{"compound": "hydroxylated (001) surface of monoclinic HfO₂ with 7.6 bridging OH groups per nm²", "system": "Cl atom (in Cl5Si2; bonded to Si, and to Hf of the surface) of the adsorbed product of the step O-H* + Si2Cl6 → O-Si(SiCl3)Cl2* + HCl (SiCl3 = trichlorosilyl), surface coverage 0.95 nm⁻²", "method": "PBEsol ΔSCF on r2SCAN+rVV10 geometries", "remark": "not checked against measurements; the product may have lower forms", "EB(Cl 2p3/2) − EB(Cl 2p3/2, Cl bonded to Si in Si₂Cl₆ gas) [eV]": -1.82}
{"compound": "α-cristobalite SiO2(101) with 4.9 single silanols per nm²", "system": "band of the Si-O stretch of OH bonded to Mo and Si (mixed with the bend of OH bonded to Si; motion of the slab's own bonds; 2 modes per cell) at the reacting site after the step Mo(CO)6 → Mo(CO)5* + CO, 1.6 nm² cell", "method": "rev-vdW-DF2", "remark": "such values missed their lab check in r2SCAN+rVV10; the product may have lower forms", "harmonic band position averaged over modes with intensities as weights [cm^-1]": 865}
{"compound": "an O vacancy near the interface of amorphous SiO2 on β-Ga2O3(-201)", "system": "5.1 Å into the amorphous SiO2 from interface 1, total charge 0, reaction: Si-Si + H2O → Si-OH + H-Si", "method": "DFT (r2SCAN)", "remark": "one path at one site in one model; an end point may not be fully relaxed; not checked against measurements", "barrier for the forward reaction [eV]": 1.24}
{"compound": "Si₃₀B₈O₇₂ glass (a borosilicate with cation ratio B:Si = 4:15)", "system": "one NH3 molecule, at one cell's bottleneck, in a ring of 7 Si and 7 O atoms, centred 1.85 Å from the nearest atom of the undisturbed glass, closest contact H to O 2.01 Å", "method": "rev-vdW-DF2 on r2SCAN+rVV10 geometries", "remark": "not checked against measurements; the glass is a bond-switching model; a lower path may be missing", "activation energy for permeation, from the gas phase to the top of the easiest path through the glass [eV]": 0.64, "overall diffusion barrier along the optimal minimum-energy path (MEP) through the glass, referenced to the lowest-energy site [eV]": 1.64}
{"compound": "an As vacancy near the interface of Al2O3 on As-terminated GaAs(001)", "system": "6.5 Å into the GaAs from interface 1, the upper As-terminated (001) face of GaAs against Al2O3, at a site bonded to 4 Ga", "method": "HISS", "remark": "one site in one model; not converged with the cell's size; the same calculation in HSE06 missed its lab check", "spacing of the (q/q−1) and (q+1/q) charge transition levels, U_eff = ε(q/q−1) − ε(q+1/q), at q = 0 [eV]": -0.07}
{"compound": "all-amorphous Al₂O₃-on-InGaZn₄O₇ stack", "system": "O atom (bonded to 2 Al at 1.77 to 1.88 Å and 1 Ga at 1.85 Å; 4.7 Å from the defect's centre; 0.5 Å into the amorphous Al2O3 from the interface) at an O vacancy (charge 0; 1.4 Å into the amorphous InGaZn4O7 from the interface) in a stack", "method": "HSE06 ΔSCF", "remark": "atoms' shifts narrowly missed their lab check; one small model of the interface", "O 1s core-level shift relative to the same atom in the defect-free structure [eV]": -0.01}
{"compound": "CH₃CH₂C adsorbed on Al/Cu-terminated η2-CuAl (001) (b < c < a axis convention)", "method": "r2SCAN+rVV10//rev-vdW-DF2", "remark": "the same calculation in rev-vdW-DF2 missed its lab check", "energy of formation from CH₄(g) and H₂(g) [eV]": 2.94}
{"compound": "a single Fe adatom on Ta(100)", "method": "r2SCAN+rVV10", "remark": "this method missed its lab check on metal adatoms; functionals disagree on its spin", "adsorption energy relative to the free atom (negative = bound) [eV]": -4.730}
{"compound": "a-In-Ga-O (cation ratio In:Ga = 2:1)", "system": "In atom (neighbours O at 2.08, 2.14, 2.17, 2.17, 2.24 and 2.29 Å; nearest metal Ga at 3.23 Å; 2.13 Å from the defect) at an O vacancy (charge +2; the missing O was bonded to 3 In; nearest metals In at 1.8 Å, In at 2.1 Å, In at 2.5 Å, In at 3.3 Å and Ga at 3.3 Å)", "method": "r2SCAN ΔSCF", "remark": "not checked against measurements; a learned potential made the glass; includes a lasting rearrangement of the glass; without the cell's charged background, about 0.2 eV higher per unit of positive charge", "indium 3d core-level binding energy minus its mean value in the film without defects [eV]": -0.47}
{"compound": "hydroxylated (0001) surface of hexagonal La₂O₃ with 10.0 OH groups per nm²", "system": "Zr atom (in C7H12NOZr; bonded to O, N and 5 C, and to 3 O of the surface) of the adsorbed product of the step O-Zr(C5H5)(NMe2)2* + H2O → O-Zr(C5H5)(NMe2)(OH)* + HNMe2 (earlier: ZrCp(NMe2)3 binds at O-H and loses NMe2 as HNMe2), surface coverage 0.83 nm⁻²", "method": "r2SCAN ΔSCF on r2SCAN+rVV10 geometries", "remark": "its lab check passed, but had no case like this; one of several forms of this termination; the surface is metastable, as it has a lower form; its calibration, in a metal, may not carry over; the product may have lower forms; a little less sure, as it converged slowly; less sure for a transition metal in a compound", "Zr 3d5/2 binding energy (referenced to the vacuum level of the adsorbate-free surface, calibrated to one measured line) [eV]": 184.70}
{"compound": "a-In-Zn-O (cation ratio In:Zn = 1:3)", "system": "Zn atom (bonded to 5 O at 2.01 to 2.31 Å), pristine, quenched model 7", "method": "r2SCAN with semicore states", "remark": "such values missed their lab check; a learned potential made the glass", "QCC C_Q for Zn-67 [MHz]": 11.7}
{"compound": "zinc-blende ZnS(110) with 1 ML of H₂S (one per surface Zn), one-third dissociated into SH and H", "system": "band of the S-H stretch of weakly hydrogen-bonded SH2 bonded to Zn (the highest in wavenumber of 3 such; one mode per cell) at the reacting site before the step S-H* + SiMe3(NMe2) → S-SiMe3* + HNMe2, cell area 1.2 nm²", "method": "rev-vdW-DF2", "mean length of the bonds involved in the stretch [Å]": 1.377}
{"compound": "Mg on Ga's site with added H near the interface of pseudomorphic Al0.25Ga0.75N on GaN(0001)", "system": "4.0 Å into the Al0.25Ga0.75N from interface 1, the Ga face, (0001), of GaN against Al0.25Ga0.75N", "method": "HISS", "remark": "one site in one model; not checked against measurements", "energy change upon passivation, with atoms supplied by or released as H₂ molecules and the Fermi energy at the center of the GaN bandgap (negative when exothermic) [eV]": -0.09}
{"compound": "c-Si", "system": "substitutional I (I(Si)), +2 charge state with 1 unpaired e⁻, excluding scattering by free carriers", "method": "r2SCAN + T-matrix and Boltzmann transport", "remark": "this method missed its lab check on dopants that give free carriers; leaves out scattering by the defect's spin or reorientation", "phononic thermal conductivity at 300 K with 1 × 10¹⁷ defects per cubic centimeter [W/(m·K)]": 163, "lattice component of the thermal conductivity at 300 K with 1 × 10¹⁸ defects per cm³ [W/(m·K)]": 154, "300 K lattice thermal conductivity at a defect density of 1E19 cm-3 [W/(m·K)]": 117, "phononic thermal conductivity at 300 K with 1 × 10²⁰ defects per cubic centimeter [W/(m·K)]": 55.1}
{"compound": "gaseous TaClBr3", "system": "name: tribromochlorotantalum", "method": "G0W0@ωB97X-D3(BJ)//ωB97X-D3(BJ)", "remark": "not checked against measurements", "binding energy of occupied level 1 counted down from the HOMO, degenerate levels counted once [eV]": 7.3, "binding energy of occupied level 2 counted down from the HOMO, degenerate levels counted once [eV]": 10.9, "binding energy of occupied level 3 counted down from the HOMO, degenerate levels counted once [eV]": 11.2, "binding energy of occupied level 4 counted down from the HOMO, degenerate levels counted once [eV]": 11.8, "binding energy of occupied level 5 counted down from the HOMO, degenerate levels counted once [eV]": 12.1, "binding energy of occupied level 6 counted down from the HOMO, degenerate levels counted once [eV]": 12.5}
{"compound": "transition state of the gas-phase ligand exchange PtH(CH3)2Cp + SiH4 → PtH2(CH3)Cp + SiH3CH3", "system": "singlet pathway", "method": "ωB97X-D3(BJ)", "bond-forming Si···C distance [Å]": 2.29, "Mayer bond order (MBO) of the Si–C bond being formed": 0.51}